## calcium dodecahydro-closo-dodecaborate (CaB12H12) (C2/c, no. 15)
r²SCAN results
clamped-ion dielectric permittivity ε(∞): 3.08
lattice contribution to the static dielectric constant: 2.54
refractive index (RI): 1.75
birefringence magnitude: 0.029
sub-gap reflectivity R: 0.075
electronic polarizability volume: 22.6 Å³ per formula unit

## Cr3RhN (Pm-3m, no. 221)
r²SCAN results
remark: without LO-TO splitting
highest Γ-point phonon frequency: 675 cm⁻¹